First-principles data

Ag2P2O7 (C2/m), +1.12% shear strain between [001] and [010]
functional: DFT (r2SCAN)
mean distance to the nearest neighbour: 1.637 Å
shortest distance from O to its first shell of neighbours: 1.510 Å
longest distance from O to its first shell of neighbours: 1.583 Å

tetragonal ordered TiIn0.5Ga0.5 (P4/mmm), lattice parameters set to Ti2InAl values
functional: DFT (r2SCAN)
mean distance to the nearest neighbour: 2.810 Å
mean distance from the Ga site to its 12 nearest neighbours: 2.819 Å

orthorhombic Ta2ZrMoP4 (Pmm2), lattice parameters set to Ta2NbMoP4 values
functional: DFT (r2SCAN)
mean distance to the nearest neighbour: 2.495 Å
mean distance from the Zr site to its 6 nearest neighbours: 2.573 Å

orthorhombic ScGe (Cmcm), under +1.5% shear between [001] and [100]
functional: DFT (r2SCAN)
mean distance to the nearest neighbour: 2.687 Å
shortest distance from Ge to its first shell of neighbours: 2.613 Å
longest distance from Ge to its first shell of neighbours: 3.037 Å

Sr2AuO2Br (R-3m), on the lattice of Sr2AuO2Cl
functional: DFT (r2SCAN)
mean distance to the nearest neighbour: 2.331 Å
mean distance from the Br site to its 12 nearest neighbours: 3.388 Å

orthorhombic Mo2Cu3Ag3 (Amm2), lattice parameters set to Mo2Ru3Ag3 values
functional: DFT (r2SCAN)
mean distance to the nearest neighbour: 2.661 Å
mean distance from the Cu site to its 12 nearest neighbours: 2.789 Å

hexagonal WNi3 (P63/mmc), lattice parameters set to WIr3 values
functional: DFT (r2SCAN)
mean distance to the nearest neighbour: 2.574 Å
mean distance from the Ni site to its 12 nearest neighbours: 2.746 Å

trigonal TiHfAu (P-3m1), lattice parameters set to TiNbAu values
functional: DFT (r2SCAN)
mean distance to the nearest neighbour: 2.740 Å
mean distance from the Hf site to its 14 nearest neighbours: 2.983 Å

monoclinic CaSnCl4 (C2/m), lattice parameters set to CaSnBr4 values
functional: r2SCAN+rVV10
mean distance to the nearest neighbour: 2.795 Å
mean distance from the Cl site to its 3 nearest neighbours: 2.832 Å

tetragonal LaNiBi2 (P4/nmm), lattice parameters set to LaPdBi2 values
functional: DFT (r2SCAN)
mean distance to the nearest neighbour: 2.993 Å
mean distance from the Ni site to its 4 nearest neighbours: 2.678 Å

trigonal InAl2N3 (P-3m1), uniaxial [11-20] strain of +1.6%, laterally clamped
functional: DFT (r2SCAN)
mean distance to the nearest neighbour: 2.094 Å
shortest distance from In to its first shell of neighbours: 2.277 Å
longest distance from In to its first shell of neighbours: 2.277 Å

rhombohedral AlB6N4P3 (R3m), under biaxial strain of +3% in the (0001) plane, other dimensions fixed
functional: DFT (r2SCAN)
mean distance to the nearest neighbour: 1.694 Å
shortest distance from B to its first shell of neighbours: 1.524 Å
longest distance from B to its first shell of neighbours: 1.960 Å

tetragonal Cs2GeCl2I2 (I4/mmm), lattice parameters set to Cs2SnCl2I2 values
functional: DFT (r2SCAN)
mean distance to the nearest neighbour: 3.118 Å
mean distance from the Ge site to its 4 nearest neighbours: 2.805 Å

orthorhombic PtSi (Pnma), under +2.25% shear between [010] and [100]
functional: DFT (r2SCAN)
mean distance to the nearest neighbour: 2.415 Å
shortest distance from Si to its first shell of neighbours: 2.415 Å
longest distance from Si to its first shell of neighbours: 2.877 Å

tetragonal BiVO4 (I41/a), lattice parameters set to YVO4 values
functional: DFT-PBEsol
mean distance to the nearest neighbour: 1.817 Å
mean distance from the Bi site to its 8 nearest neighbours: 2.363 Å

ScPdCuGe2 (I-4m2), -3.6% biaxial strain in the (001) plane, other dimensions held
functional: DFT (r2SCAN)
mean distance to the nearest neighbour: 2.475 Å
shortest distance from Ge to its first shell of neighbours: 2.313 Å
longest distance from Ge to its first shell of neighbours: 2.414 Å

tetragonal ScHfCu4 (P4/mmm), lattice parameters set to ScHfAu4 values
functional: DFT (r2SCAN)
mean distance to the nearest neighbour: 2.836 Å
mean distance from the Cu site to its 10 nearest neighbours: 2.899 Å

rhombohedral ZnCN2 (R-3m), under biaxial strain of -2.4% in the (11-20) plane, other dimensions fixed
functional: DFT-PBEsol
mean distance to the nearest neighbour: 1.444 Å
shortest distance from C to its first shell of neighbours: 1.226 Å
longest distance from C to its first shell of neighbours: 1.226 Å

tetragonal SrNi2Si2 (I4/mmm), under biaxial strain of -3.6% in the (001) plane, other dimensions fixed
functional: DFT (r2SCAN)
mean distance to the nearest neighbour: 2.427 Å
shortest distance from Si to its first shell of neighbours: 2.259 Å
longest distance from Si to its first shell of neighbours: 2.259 Å

orthorhombic SnMoGe2 (Pmc21), lattice parameters set to SnPbGe2 values
functional: DFT (r2SCAN)
mean distance to the nearest neighbour: 2.641 Å
mean distance from the Mo site to its 4 nearest neighbours: 2.599 Å

B4 ZnO, under +1.5% shear between [0001] and [11-20]
functional: DFT (r2SCAN)
mean distance to the nearest neighbour: 1.975 Å
shortest distance from Zn to its first shell of neighbours: 1.975 Å
longest distance from Zn to its first shell of neighbours: 1.980 Å

hcp Al (P63/mmc), +3.6% shear strain between [1-100] and [0001]
functional: DFT (r2SCAN)
mean distance to the nearest neighbour: 2.792 Å
shortest distance from Al to its first shell of neighbours: 2.792 Å
longest distance from Al to its first shell of neighbours: 2.889 Å

AlB2-type CrB2 (P6/mmm), +2.25% biaxial strain in the (11-20) plane, other dimensions held
functional: DFT (r2SCAN)
mean distance to the nearest neighbour: 1.933 Å
shortest distance from Cr to its first shell of neighbours: 2.331 Å
longest distance from Cr to its first shell of neighbours: 2.356 Å

tetragonal HfNi4 (I4/m), lattice parameters set to TaNi4 values
functional: DFT (r2SCAN)
mean distance to the nearest neighbour: 2.431 Å
mean distance from the Hf site to its 12 nearest neighbours: 2.581 Å

α-V2O5, under biaxial strain of +3% in the (100) plane, other dimensions fixed
functional: DFT (r2SCAN)
mean distance to the nearest neighbour: 1.691 Å
shortest distance from V to its first shell of neighbours: 1.571 Å
longest distance from V to its first shell of neighbours: 2.084 Å

rock salt InAs (Fm-3m), uniaxial [110] strain of -4.5%, laterally clamped
functional: DFT (r2SCAN)
mean distance to the nearest neighbour: 2.778 Å
shortest distance from As to its first shell of neighbours: 2.778 Å
longest distance from As to its first shell of neighbours: 2.842 Å

PdAu2InSb (P3m1), on the lattice of PdNi2InSb
functional: DFT-PBEsol
mean distance to the nearest neighbour: 2.526 Å
mean distance from the Au site to its 11 nearest neighbours: 2.768 Å

beta-BeO, uniaxial [100] strain of +4.5%, laterally clamped
functional: DFT (r2SCAN)
mean distance to the nearest neighbour: 1.632 Å
shortest distance from Be to its first shell of neighbours: 1.632 Å
longest distance from Be to its first shell of neighbours: 1.720 Å

2H-YCuO2, under biaxial strain of +1% in the (0001) plane, other dimensions fixed
functional: DFT (r2SCAN)
mean distance to the nearest neighbour: 1.935 Å
shortest distance from O to its first shell of neighbours: 1.814 Å
longest distance from O to its first shell of neighbours: 1.814 Å

rhombohedral HfSeH2 (R-3m), under biaxial strain of -3% in the (0001) plane, other dimensions fixed
functional: HSE06+D3
mean distance to the nearest neighbour: 2.146 Å
shortest distance from Se to its first shell of neighbours: 2.610 Å
longest distance from Se to its first shell of neighbours: 2.823 Å

Na3MnH6 (R-3), -3.6% biaxial strain in the (11-20) plane, other dimensions held
functional: hybrid DFT (HSE06)
mean distance to the nearest neighbour: 1.809 Å
shortest distance from Na to its first shell of neighbours: 2.110 Å
longest distance from Na to its first shell of neighbours: 3.084 Å

Al2SSe2 (Cc), +2% biaxial strain in the (010) plane, other dimensions held
functional: DFT (r2SCAN)
mean distance to the nearest neighbour: 2.290 Å
shortest distance from Se to its first shell of neighbours: 2.436 Å
longest distance from Se to its first shell of neighbours: 2.458 Å